Compound & Symmetry & System & Functional & Remark & Result \\
\hline
β-silicon nitride & P63/m, No. 176 & N self-interstitial, total magnetization (μB): 1 for q = 0, 0 for q = -1, metastable minimum for q = 0 & DD-r²SCAN & such values missed their lab check & lattice relaxation energy in charge state 0, starting from the relaxed structure of charge state -1 1.58 eV; SHR in charge state 0, from the geometry of charge state -1 32; effective harmonic phonon energy of the q = 0 potential energy curve in the 0/-1 configuration coordinate diagram 46 meV; lattice relaxation energy in charge state -1, starting from the relaxed structure of charge state 0 1.70 eV; SHR in charge state -1, from the geometry of charge state 0 30; effective harmonic phonon energy of the q = -1 potential energy curve in the 0/-1 configuration coordinate diagram 52 meV \\
monoclinic hafnium dioxide & P21/c, No. 14 & Ru at an interstitial site, total magnetization (μB): 0 for q = 0, 1 for q = -1, metastable minimum for q = -1 & DD-r²SCAN & one charge is never the lowest (negative U); such values missed their lab check & lattice relaxation energy in charge state 0, starting from the relaxed structure of charge state -1 0.62 eV; SHR in charge state 0, from the geometry of charge state -1 17; effective harmonic phonon energy of the q = 0 potential energy curve in the 0/-1 configuration coordinate diagram 25 meV; lattice relaxation energy in charge state -1, starting from the relaxed structure of charge state 0 0.54 eV; SHR in charge state -1, from the geometry of charge state 0 14; effective harmonic phonon energy of the q = -1 potential energy curve in the 0/-1 configuration coordinate diagram 24 meV \\
α-quartz SiO2 & P3221 & vacancy of Si, net spin 0 μB at charge 0 and 1 μB at charge -1, in a metastable form at charge 0 & r²SCAN & may be a broken-symmetry spin state; one charge is never the lowest (negative U); such values missed their lab check & lattice relaxation energy in charge state 0, starting from the relaxed structure of charge state -1 1.29 eV; SHR in charge state 0, from the geometry of charge state -1 65; effective harmonic phonon energy of the q = 0 potential energy curve in the 0/-1 configuration coordinate diagram 15 meV; lattice relaxation energy in charge state -1, starting from the relaxed structure of charge state 0 1.35 eV; SHR in charge state -1, from the geometry of charge state 0 45; effective harmonic phonon energy of the q = -1 potential energy curve in the 0/-1 configuration coordinate diagram 24 meV \\
4H-silicon carbide & P63mc, No. 186 & substitutional Ir on the Si site, Si(h) site, total magnetization 2 μ_B (q = -1) and 3 μ_B (q = -2) & r²SCAN & such values missed their lab check & lattice relaxation energy in charge state -1, starting from the relaxed structure of charge state -2 0.26 eV; SHR in charge state -1, from the geometry of charge state -2 3.2; effective harmonic phonon energy of the q = -1 potential energy curve in the -1/-2 configuration coordinate diagram 68 meV; lattice relaxation energy in charge state -2, starting from the relaxed structure of charge state -1 0.26 eV; SHR in charge state -2, from the geometry of charge state -1 3.2; effective harmonic phonon energy of the q = -2 potential energy curve in the -1/-2 configuration coordinate diagram 69 meV \\
diamond cubic silicon & - & Te–vacancy pair, total spin moment of 1 μB in the +1 charge state and 2 μB in the 0 charge state & HSE06 & the spin is unsure; such values missed their lab check & lattice relaxation energy in charge state +1, starting from the relaxed structure of charge state 0 0.20 eV; SHR in charge state +1, from the geometry of charge state 0 15; effective harmonic phonon energy of the q = +1 potential energy curve in the +1/0 configuration coordinate diagram 13 meV; lattice relaxation energy in charge state 0, starting from the relaxed structure of charge state +1 0.26 eV; SHR in charge state 0, from the geometry of charge state +1 19; effective harmonic phonon energy of the q = 0 potential energy curve in the +1/0 configuration coordinate diagram 14 meV \\
monoclinic gallia & - & Ga vacancy, at the Ga site with 4 O neighbors (average distance 1.84 Å), spin moment 2 μB in the -1 charge state and 1 μB in the -2 charge state, with the -2 charge state in a metastable structure & r²SCAN & one charge is never the lowest (negative U); such values missed their lab check & lattice relaxation energy in charge state -1, starting from the relaxed structure of charge state -2 0.88 eV; SHR in charge state -1, from the geometry of charge state -2 21; effective harmonic phonon energy of the q = -1 potential energy curve in the -1/-2 configuration coordinate diagram 33 meV; lattice relaxation energy in charge state -2, starting from the relaxed structure of charge state -1 0.80 eV; SHR in charge state -2, from the geometry of charge state -1 17; effective harmonic phonon energy of the q = -2 potential energy curve in the -1/-2 configuration coordinate diagram 36 meV \\